{"compound": "Pb5Sn2S5Se2", "space_group": "R3m", "system": "+3% biaxial strain in the (10-10) plane", "method": "GGA-PBE", "mean atomic volume [Å³/atom]": 28.4}